crystal  symmetry  case  theory  remark  result
2H-MoS2  P63/mmc  holes  HSE06+SOC  -  S (600 K, doping 1e+18 cm⁻³) 536 uV/K; S (600 K, doping 1e+19 cm⁻³) 340 uV/K; S (600 K, doping 1e+20 cm⁻³) 160 uV/K; S (600 K, doping 1e+21 cm⁻³) 48 uV/K
Sr4CaO5  I4/m  negative charge carriers (e⁻)  HSE06+SOC  -  S (600 K, doping 1e+18 cm⁻³) -608 uV/K; S (600 K, doping 1e+19 cm⁻³) -410 uV/K; S (600 K, doping 1e+20 cm⁻³) -219 uV/K; S (600 K, doping 1e+21 cm⁻³) -67 uV/K
Ca2Bi2O2Se3  C2/m  negative charge carriers (e⁻)  HSE06+SOC  -  S (600 K, doping 1e+18 cm⁻³) -651 uV/K; S (600 K, doping 1e+19 cm⁻³) -454 uV/K; S (600 K, doping 1e+20 cm⁻³) -264 uV/K; S (600 K, doping 1e+21 cm⁻³) -102 uV/K
Sr2MgGe2O7  P-421m  negative charge carriers (e⁻)  HSE06+SOC  -  S (600 K, doping 1e+18 cm⁻³) -472 uV/K; S (600 K, doping 1e+19 cm⁻³) -277 uV/K; S (600 K, doping 1e+20 cm⁻³) -110 uV/K
SrZn2N2  P-3m1  holes  r2SCAN+SOC  The undoped crystal's own electrons and holes change the coefficient by 10 μV/K or more up to 10¹⁸ per cm³ at 900 K, and the second set's often at heavier doping and lower temperature too. Those values hang on the gap, and on giving electrons and holes the same relaxation time. r2SCAN usually makes a gap too narrow. HSE06 gives these bands a gap of 1.65 eV  S (600 K, doping 1e+18 cm⁻³) 656 uV/K; S (600 K, doping 1e+19 cm⁻³) 459 uV/K; S (600 K, doping 1e+20 cm⁻³) 267 uV/K; S (600 K, doping 1e+21 cm⁻³) 116 uV/K
LiInP2O7 (lithium indium diphosphate)  P21  negative charge carriers (e⁻)  r2SCAN+SOC  -  S (600 K, doping 1e+18 cm⁻³) -506 uV/K; S (600 K, doping 1e+19 cm⁻³) -310 uV/K; S (600 K, doping 1e+20 cm⁻³) -134 uV/K
HfNCl  R-3m  electrons  r2SCAN+SOC  -  S (600 K, doping 1e+18 cm⁻³) -657 uV/K; S (600 K, doping 1e+19 cm⁻³) -459 uV/K; S (600 K, doping 1e+20 cm⁻³) -260 uV/K; S (600 K, doping 1e+21 cm⁻³) -75 uV/K
Rb2TiF6  P63mc  electrons  HSE06+SOC  The electrons are so heavy that they may hop rather than move in bands, which the calculation assumes  S (600 K, doping 1e+18 cm⁻³) -912 uV/K; S (600 K, doping 1e+19 cm⁻³) -713 uV/K; S (600 K, doping 1e+20 cm⁻³) -514 uV/K; S (600 K, doping 1e+21 cm⁻³) -314 uV/K
ZrV2O7 (zirconium vanadate)  Pa-3  mobile holes (h⁺)  HSE06+SOC  The holes are so heavy that they may hop rather than move in bands, which the calculation assumes  S (600 K, doping 1e+18 cm⁻³) 806 uV/K; S (600 K, doping 1e+19 cm⁻³) 607 uV/K; S (600 K, doping 1e+20 cm⁻³) 409 uV/K; S (600 K, doping 1e+21 cm⁻³) 206 uV/K
SrCaYBiO6  P-1  negative charge carriers (e⁻)  HSE06+SOC  -  S (600 K, doping 1e+18 cm⁻³) -599 uV/K; S (600 K, doping 1e+19 cm⁻³) -403 uV/K; S (600 K, doping 1e+20 cm⁻³) -225 uV/K; S (600 K, doping 1e+21 cm⁻³) -98 uV/K
Ag2CO3 (silver carbonate)  P21/m  negative charge carriers (e⁻)  HSE06+SOC  -  S (600 K, doping 1e+18 cm⁻³) -562 uV/K; S (600 K, doping 1e+19 cm⁻³) -365 uV/K; S (600 K, doping 1e+20 cm⁻³) -178 uV/K; S (600 K, doping 1e+21 cm⁻³) -52 uV/K
ZrS2 (zirconium disulfide)  R-3m  negative charge carriers (e⁻)  r2SCAN+SOC  The undoped crystal's own electrons and holes change the coefficient by 10 μV/K or more up to 10¹⁸ per cm³ at 900 K, and the second set's often at heavier doping and lower temperature too. Those values hang on the gap, and on giving electrons and holes the same relaxation time. r2SCAN usually makes a gap too narrow. HSE06 gives these bands a gap of 1.58 eV  S (600 K, doping 1e+18 cm⁻³) -637 uV/K; S (600 K, doping 1e+19 cm⁻³) -440 uV/K; S (600 K, doping 1e+20 cm⁻³) -247 uV/K; S (600 K, doping 1e+21 cm⁻³) -93 uV/K
Lu2TiO5  C2/c  mobile holes (h⁺)  r2SCAN+SOC  -  S (600 K, doping 1e+18 cm⁻³) 811 uV/K; S (600 K, doping 1e+19 cm⁻³) 612 uV/K; S (600 K, doping 1e+20 cm⁻³) 415 uV/K; S (600 K, doping 1e+21 cm⁻³) 225 uV/K
rock-salt yttrium arsenide  Fm-3m  mobile holes (h⁺)  r2SCAN+SOC  The undoped crystal's own electrons and holes change the coefficient by 10 μV/K or more up to 10²⁰ per cm³ at 300 K, up to 10²⁰ at 600 K and up to 10²¹ at 900 K, and the second set's often at heavier doping and lower temperature too. Those values, of which some even have their sign reversed, hang on the overlap, and on giving electrons and holes the same relaxation time. r2SCAN can close a real gap. HSE06 gives these bands no gap  S (600 K, doping 1e+18 cm⁻³) -18 uV/K; S (600 K, doping 1e+19 cm⁻³) -17 uV/K; S (600 K, doping 1e+20 cm⁻³) -14 uV/K; S (600 K, doping 1e+21 cm⁻³) 32 uV/K
Sr3SnTe4  P4/mmm  mobile holes (h⁺)  r2SCAN+SOC  The undoped crystal's own electrons and holes change the coefficient by 10 μV/K or more up to 10¹⁸ per cm³ at 900 K, and the second set's often at heavier doping and lower temperature too. Those values hang on the gap, and on giving electrons and holes the same relaxation time. r2SCAN usually makes a gap too narrow. HSE06 gives these bands a gap of 1.06 eV  S (600 K, doping 1e+18 cm⁻³) 479 uV/K; S (600 K, doping 1e+19 cm⁻³) 282 uV/K; S (600 K, doping 1e+20 cm⁻³) 108 uV/K; S (600 K, doping 1e+21 cm⁻³) 71 uV/K
Cs2PtC2  P-3m1  holes  r2SCAN+SOC  The undoped crystal's own electrons and holes change the coefficient by 10 μV/K or more up to 10¹⁸ per cm³ at 900 K, and the second set's often at heavier doping and lower temperature too. Those values hang on the gap, and on giving electrons and holes the same relaxation time. r2SCAN usually makes a gap too narrow. HSE06 gives these bands a gap of 1.53 eV  S (600 K, doping 1e+18 cm⁻³) 710 uV/K; S (600 K, doping 1e+19 cm⁻³) 512 uV/K; S (600 K, doping 1e+20 cm⁻³) 312 uV/K; S (600 K, doping 1e+21 cm⁻³) 102 uV/K
Na2SiO2(OH)2·4H2O  P-1  electrons  HSE06+SOC  -  S (600 K, doping 1e+18 cm⁻³) -499 uV/K; S (600 K, doping 1e+19 cm⁻³) -303 uV/K; S (600 K, doping 1e+20 cm⁻³) -127 uV/K
Bi2Hg3S2Cl8  C2/m  holes  r2SCAN+SOC  -  S (600 K, doping 1e+18 cm⁻³) 728 uV/K; S (600 K, doping 1e+19 cm⁻³) 529 uV/K; S (600 K, doping 1e+20 cm⁻³) 331 uV/K; S (600 K, doping 1e+21 cm⁻³) 135 uV/K
Ba2InTaO6  Fm-3m  electrons  r2SCAN+SOC  -  S (600 K, doping 1e+18 cm⁻³) -843 uV/K; S (600 K, doping 1e+19 cm⁻³) -644 uV/K; S (600 K, doping 1e+20 cm⁻³) -446 uV/K; S (600 K, doping 1e+21 cm⁻³) -248 uV/K
Ba(BrO3)2 (barium bromate)  C2/c  mobile holes (h⁺)  r2SCAN+SOC  The holes are so heavy that they may hop rather than move in bands, which the calculation assumes  S (600 K, doping 1e+18 cm⁻³) 822 uV/K; S (600 K, doping 1e+19 cm⁻³) 623 uV/K; S (600 K, doping 1e+20 cm⁻³) 425 uV/K; S (600 K, doping 1e+21 cm⁻³) 225 uV/K
RbInTe2  I4/mcm  mobile holes (h⁺)  HSE06+SOC  -  S (600 K, doping 1e+18 cm⁻³) 626 uV/K; S (600 K, doping 1e+19 cm⁻³) 430 uV/K; S (600 K, doping 1e+20 cm⁻³) 245 uV/K; S (600 K, doping 1e+21 cm⁻³) 90 uV/K
beta-silver mercury iodide  -  negative charge carriers (e⁻)  r2SCAN+SOC  -  S (600 K, doping 1e+18 cm⁻³) -419 uV/K; S (600 K, doping 1e+19 cm⁻³) -230 uV/K; S (600 K, doping 1e+20 cm⁻³) -102 uV/K; S (600 K, doping 1e+21 cm⁻³) -53 uV/K
Li8SnO6 (octalithium stannate)  R-3  negative charge carriers (e⁻)  HSE06+SOC  -  S (600 K, doping 1e+18 cm⁻³) -519 uV/K; S (600 K, doping 1e+19 cm⁻³) -322 uV/K; S (600 K, doping 1e+20 cm⁻³) -143 uV/K
LaMgGa  P-62m  negative charge carriers (e⁻)  r2SCAN+SOC  The undoped crystal's own electrons and holes change the coefficient by 10 μV/K or more up to 10²¹ per cm³ at 300 K, up to 10²¹ at 600 K and up to 10²¹ at 900 K, and the second set's often at heavier doping and lower temperature too. Those values hang on the overlap, and on giving electrons and holes the same relaxation time. r2SCAN can close a real gap. HSE06 gives these bands no gap  S (600 K, doping 1e+18 cm⁻³) -19 uV/K; S (600 K, doping 1e+19 cm⁻³) -20 uV/K; S (600 K, doping 1e+20 cm⁻³) -31 uV/K; S (600 K, doping 1e+21 cm⁻³) -65 uV/K
delafossite-type CuNbN2  -  mobile holes (h⁺)  r2SCAN+SOC  The undoped crystal's own electrons and holes change the coefficient by 10 μV/K or more up to 10¹⁸ per cm³ at 600 K and up to 10¹⁹ at 900 K, and the second set's often at heavier doping and lower temperature too. Those values hang on the gap, and on giving electrons and holes the same relaxation time. r2SCAN usually makes a gap too narrow. HSE06 gives these bands a gap of 1.12 eV  S (600 K, doping 1e+18 cm⁻³) 274 uV/K; S (600 K, doping 1e+19 cm⁻³) 304 uV/K; S (600 K, doping 1e+20 cm⁻³) 167 uV/K; S (600 K, doping 1e+21 cm⁻³) 128 uV/K
Sr5CaO6  C2/m  negative charge carriers (e⁻)  r2SCAN+SOC  -  S (600 K, doping 1e+18 cm⁻³) -610 uV/K; S (600 K, doping 1e+19 cm⁻³) -412 uV/K; S (600 K, doping 1e+20 cm⁻³) -220 uV/K; S (600 K, doping 1e+21 cm⁻³) -68 uV/K
InSnSe3  P-1  mobile holes (h⁺)  HSE06+SOC  -  S (600 K, doping 1e+18 cm⁻³) 4 uV/K; S (600 K, doping 1e+19 cm⁻³) 4 uV/K; S (600 K, doping 1e+20 cm⁻³) 4 uV/K; S (600 K, doping 1e+21 cm⁻³) 7 uV/K
BiMgO(AsO4)  P-1  negative charge carriers (e⁻)  HSE06+SOC  -  S (600 K, doping 1e+18 cm⁻³) -712 uV/K; S (600 K, doping 1e+19 cm⁻³) -514 uV/K; S (600 K, doping 1e+20 cm⁻³) -318 uV/K; S (600 K, doping 1e+21 cm⁻³) -131 uV/K
SrSnGeO5  C2/c  electrons  HSE06+SOC  -  S (600 K, doping 1e+18 cm⁻³) -448 uV/K; S (600 K, doping 1e+19 cm⁻³) -254 uV/K; S (600 K, doping 1e+20 cm⁻³) -94 uV/K
Cu2ZrTeSeS  C2/m  mobile holes (h⁺)  r2SCAN+SOC  The undoped crystal's own electrons and holes change the coefficient by 10 μV/K or more up to 10¹⁹ per cm³ at 600 K and up to 10¹⁹ at 900 K, and the second set's often at heavier doping and lower temperature too. Those values hang on the gap, and on giving electrons and holes the same relaxation time. r2SCAN usually makes a gap too narrow. HSE06 gives these bands a gap of 0.70 eV  S (600 K, doping 1e+18 cm⁻³) 202 uV/K; S (600 K, doping 1e+19 cm⁻³) 273 uV/K; S (600 K, doping 1e+20 cm⁻³) 116 uV/K
Sr2PdO3  Immm  negative charge carriers (e⁻)  r2SCAN+SOC  The undoped crystal's own electrons and holes change the coefficient by 10 μV/K or more up to 10¹⁹ per cm³ at 600 K and up to 10²⁰ at 900 K, and the second set's often at heavier doping and lower temperature too. Those values hang on the gap, and on giving electrons and holes the same relaxation time. r2SCAN usually makes a gap too narrow. HSE06 gives these bands a gap of 2.03 eV  S (600 K, doping 1e+18 cm⁻³) -394 uV/K; S (600 K, doping 1e+19 cm⁻³) -455 uV/K; S (600 K, doping 1e+20 cm⁻³) -275 uV/K; S (600 K, doping 1e+21 cm⁻³) -88 uV/K
AgAlGeS4  I-4  holes  HSE06+SOC  -  S (600 K, doping 1e+18 cm⁻³) 761 uV/K; S (600 K, doping 1e+19 cm⁻³) 563 uV/K; S (600 K, doping 1e+20 cm⁻³) 366 uV/K; S (600 K, doping 1e+21 cm⁻³) 178 uV/K